compound & symmetry & case & theory & room-temperature resistivity [uOhm cm] & measured \\
\hline
Si2GeGa & Cm & - & PBEsol & 26 & - \\
Y$_2$Ir$_2$Li & Immm & - & r²SCAN & 18 & - \\
TiTa$_2$Mo & Fm$\bar{3}$m & at the lattice parameters of TiV$_2$Mo & r²SCAN & 13 & - \\
TaV$_3$ & Fm$\bar{3}$m & - & PBEsol & 27 & - \\
BaRhZn$_2$ & R3m & at the lattice parameters of BaRhCu$_2$ & PBEsol & 39 & - \\
CaCdCu & P4/nmm & - & r²SCAN & 11 & - \\
body-centered cubic potassium metal & - & under biaxial strain of -2% in the (001) plane & PBEsol & 6 & unstrained K (Im-3m): resistivity = 6.15 μΩ cm (DC) \\
Sr$_2$Zn$_3$ & P$\bar{3}$m1 & - & r²SCAN & 24 & - \\
Hf$_2$V$_3$Rh & R$\bar{3}$m & - & PBEsol & 30 & - \\
TiHf$_2$NbC$_4$ & Pmm2 & - & r²SCAN & 19 & - \\
TaMoZn$_4$ & F$\bar{4}$3m & at the lattice parameters of ZrMoZn$_4$ & PBEsol & 46 & - \\
MgScAuPt & P4mm & on the lattice of MgScIrPt & PBEsol & 12 & - \\
WTaNbAl9 & Fmm2 & - & PBEsol & 59 & - \\
Mg3Ca & Fm-3m & on the lattice of Mg3La & r²SCAN & 13 & - \\
Nb$_2$Ni & I4/mcm & - & r²SCAN & 61 & - \\
ZrTa$_2$W & P4/mmm & - & PBEsol & 28 & - \\
TiTa$_2$Sb & P4$_2$/mmc & at the lattice parameters of TiV$_2$Sb & PBEsol & 58 & - \\
BaCaPd2Al4 & Amm2 & - & PBEsol & 25 & - \\
ZrCu$_2$Ga & Fm$\bar{3}$m & - & PBEsol & 22 & - \\
TaNb3 & P2/m & - & r²SCAN & 23 & - \\
Sr2ZrAlO6 & Fm-3m & - & r²SCAN & 34 & - \\
NbWMo$_4$ & Cmmm & - & PBEsol & 5 & - \\
LaCdZnAl2 & I-4m2 & - & r²SCAN & 14 & - \\
TaNb$_2$Pd$_3$ & P4/mmm & - & PBEsol & 14 & - \\